DFT results

amorphous indium zinc oxide with an atomic In:Zn ratio of 1:5, Zn atom (bonded to 5 O; 2.77 Å from the defect) at interstitial H (charge -1; as H on metal; nearest metals Zn at 1.7 Å, Zn at 1.9 Å, In at 2.5 Å, Zn at 2.6 Å and Zn at 2.7 Å); r2SCAN (remark: not checked against measurements; a learned potential made the glass; usually not the lowest form at this charge; without the cell's charged background, about 0.2 eV higher per unit of positive charge; with the core hole its sign may differ); Zn 1s binding energy shift in the initial-state approximation, relative to the Zn mean in the pristine film 0.00 eV; Zn 1s binding energy shift in the initial-state approximation, relative to the same atom without the defect -0.08 eV